{"compound": "Ni (nickel)", "system": "substitutional magnesium atom", "method": "DFT-PBEsol", "site-projected magnetic moment at the solute, μ_solute [μ_B]": 0.0, "difference in total spin moment between the defective and perfect supercells, M(defect) − M(perfect) [μ_B]": -2.0}